Calculated properties

- ordered Th2Ge0.5Si0.5 [I422]: DFT-r2SCAN bulk modulus B0 82 GPa
- NbZrSr2O6 [P21/c]: DFT-r2SCAN bulk modulus B0 167 GPa